{"formula": "GdSc23Te12Se24(101) surface", "sg": "Pmm2, No. 25", "xc": "r2SCAN+rVV10", "surface energy [J/m2]": 0.58}
{"formula": "Ga16Al15Si2As31(10-3) surface", "sg": "Cm, No. 8", "xc": "DFT-r2SCAN", "surface energy [J/m2]": 0.80}
{"formula": "W3TeS5(2-1-15) surface", "sg": "P31m, No. 157", "xc": "DFT-r2SCAN", "remark": "may be polar", "surface energy [J/m2]": 1.07}
{"formula": "Tl2TiF6(10-11) surface", "sg": "P-3m1, No. 164", "xc": "DFT-PBEsol", "surface energy [J/m2]": 0.11}
{"formula": "BiBAsO3(BO3)", "sg": "P213, No. 198", "case": "(302) slab", "xc": "DFT-r2SCAN", "surface energy [J/m2]": 0.47}
{"formula": "TiGe2O6", "sg": "C2/c", "case": "(110) surface", "xc": "DFT-PBEsol", "surface energy [J/m2]": 0.57}
{"formula": "Ba11Ca7B12N24", "sg": "C2/m", "case": "(10-1) surface", "xc": "r2SCAN+rVV10", "remark": "may be polar", "surface energy [J/m2]": 1.19}
{"formula": "Rb5Ce2GdS8(110) surface", "sg": "C2/m, No. 12", "xc": "r2SCAN+rVV10", "surface energy [J/m2]": 0.56}
{"formula": "Sc15VRu8OsPt7(110) surface", "sg": "Cm, No. 8", "xc": "DFT-r2SCAN", "surface energy [J/m2]": 2.04}
{"formula": "Ca4Mg5V6O24(001) surface", "sg": "I4122, No. 98", "xc": "DFT-r2SCAN", "remark": "perhaps lowered by a distortion", "surface energy [J/m2]": 0.94}
{"formula": "Hf9AlSi4(001) surface", "sg": "Fmmm, No. 69", "case": "another cut", "xc": "DFT-r2SCAN", "surface energy [J/m2]": 1.91}
{"formula": "TiVO3(0001) surface", "sg": "R-3, No. 148", "xc": "DFT-r2SCAN", "surface energy [J/m2]": 1.55}
{"formula": "Zn4Ti3Ge3O16(-111) surface", "sg": "P1, No. 1", "xc": "DFT-r2SCAN", "remark": "may be polar", "surface energy [J/m2]": 1.15}
{"formula": "Sc2NiGe6(061) surface", "sg": "Cmmm, No. 65", "case": "no spin", "xc": "DFT-r2SCAN", "surface energy [J/m2]": 1.14}
{"formula": "Na3LiMo6Se8", "sg": "R-3", "case": "(11-20) surface", "xc": "DFT-r2SCAN", "surface energy [J/m2]": 0.34}
{"formula": "ScMgFe2Ir4(113) surface", "sg": "P4/mmm, No. 123", "xc": "DFT-r2SCAN", "surface energy [J/m2]": 2.32}
{"formula": "YZnAsS(0001) surface", "sg": "R3m, No. 160", "xc": "r2SCAN+rVV10", "remark": "may be polar", "surface energy [J/m2]": 1.03}
{"formula": "LaPt4Hg(010) surface", "sg": "Cmmm, No. 65", "xc": "DFT-r2SCAN", "surface energy [J/m2]": 1.06}
{"formula": "CaO2", "sg": "Pa-3", "case": "(210) surface", "xc": "r2SCAN+rVV10", "surface energy [J/m2]": 1.00}
{"formula": "CsTa3O6", "sg": "R-3", "case": "(0001) surface", "xc": "r2SCAN+rVV10", "remark": "may be polar", "surface energy [J/m2]": 0.74}
{"formula": "BaPbGaTaO6(211) surface", "sg": "F-43m, No. 216", "xc": "DFT-r2SCAN", "surface energy [J/m2]": 1.13}
{"formula": "Ta5WCrC5(001) surface", "sg": "I4mm, No. 107", "case": "no spin", "xc": "DFT-r2SCAN", "surface energy [J/m2]": 1.71}
{"formula": "TaNb38O40(01-1) surface", "sg": "P1, No. 1", "xc": "DFT-r2SCAN", "surface energy [J/m2]": 1.90}
{"formula": "K2BaSiTe4", "sg": "I-42m", "case": "(101) surface", "xc": "r2SCAN+rVV10", "surface energy [J/m2]": 0.42}